Calculated properties

Within PBEsol ΔSCF on HSE06 geometries, a Ga atom (bonded to 3 N at 1.95 to 2.00 Å; 1.9 Å from the defect's centre; 6.3 Å into the GaN from the interface at the Ga face (0001) of GaN) at an N vacancy (charge 0; spin moment 1 μB; 6.2 Å into the GaN from the interface at the N face (000-1) of GaN) in a stack of epitaxial Al$_{0.25}$Ga$_{0.75}$N on GaN(0001) with no misfit strain relaxation (remark: atoms' shifts narrowly missed their lab check; one small model of the interface; the alloy is an ordered stand-in; the mean of any spin-split line) is found to have a core-level Ga 2p binding-energy shift (relative to the mean line inside the GaN without the defect) of -0.23 eV.
The reaction W-O + H2S → W-SH + H-O of one molecule with one W-O bond in amorphous WO3 (at one 1.94 Å bond picked for a low transition state, with the attacked W bonded to 5 O, and the leaving O to 2 W at an angle of 105° to the bond) was studied in rev-vdW-DF2 on r2SCAN+rVV10 geometries (remark: not checked against measurements; a learned potential made the glass; other bonds change too; its cells are open ones, with large voids; the search is unsure in glasses with a metal; counted from a lower form of the glass), where its energy of the molecule beside the bond before it reacts (relative to the free gas and the empty glass) equals -0.86 eV.
an extra F atom in amorphous W2C (in one cell, at the highest saddle of the easiest endless path, with nearby atoms W 2.13, W 2.18, W 2.24, C 2.26, C 2.40, W 2.48, W 2.65, W 2.72 Å away, without zero-point energy) was studied in r2SCAN (remark: not checked against measurements; a most stable site has a host atom moved to another place, and a lower one may have been missed; for H in metallic glasses such barriers are mostly above the measured ones; a learned potential made the glass), where its activation energy of diffusion equals 2.42 eV.
a free-standing rock-salt (Fm-3m) GaN(100) slab with 8 cation layers (2×2 cell, with 2 HF taken up on each face per 36 Å² cell) was studied in r2SCAN+rVV10 (remark: not checked against measurements; the film left that phase as it relaxed, and what it became depends on the search), where its mean bond length in cation layer 1 (counted from the surface, mean of both faces) equals 1.942 Å, its mean bond length in cation layer 2 (counted from the surface, mean of both faces) equals 1.965 Å, its mean bond length in cation layer 3 (counted from the surface, mean of both faces) equals 1.964 Å and its mean bond length in cation layer 4 (counted from the surface, mean of both faces) equals 1.964 Å.